Calculated properties

1. α-alumina, hafnium dopant on an aluminum site neighboring hydrogen at an interstitial site (Hf_Al–H_i), total spin moment of 0 μB in the 0 charge state and 1 μB in the -1 charge state: HSE06 mass-weighted displacement ΔQ between the charge states (0/-1) 1.08 amu^½ Å, largest displacement of an atom between the charge states (0/-1) 0.10 Å
2. H at an interstitial site in low-density amorphous InGaZnO4, ρ = 5.53 g cm⁻³, mean across samples: HSE06 (relaxed in HSE06) + transition-state theory with r²SCAN prefactors (remark: a learned potential made the glass; the activation energy is too high, to judge by measurements) log10 of the defect's diffusivity in cm²/s (charge +1, at 100 °C) -18.7
3. bare, unpassivated (-111) surface of the monoclinic polymorph of HfO2, I atom (bonded to 2 Hf of the surface) of reacted TiI4 (split into I3Ti (on Hf and O) and I (on Hf)), adsorption density 0.76 nm⁻²: r²SCAN on r²SCAN+rVV10 geometries (remark: other products may be lower) Bader charge of I (ground state) -0.60 e, Bader charge of I (with the core hole, counting its charge) 0.09 e, adsorbate's gain of Bader electrons with the core hole (which overstates the charge transfer) 0.23
4. the reaction Al(C2H5)3(g) + 1/3 [CuI]3(g) → Cu(s) + Al(C2H5)2I(g) + 1/2 C2H4(g) + 1/2 C2H6(g): rev-vdW-DF2 (remark: this method missed its lab check, putting depositions too far uphill) reaction free energy with each gas at 1 bar (200 °C) -1.29 eV, reaction free energy with each gas at 1 bar (300 °C) -1.36 eV, reaction free energy with each gas at 1 bar (400 °C) -1.42 eV